* SnGa2Ba3Ge (Imm2): DFT (r2SCAN) interband ε2 (3 eV) 12, interband ε2 (5 eV) 6.0
* AuNaF5 (P-1): DFT (r2SCAN) hole mass (at 4° from b) 11 m_e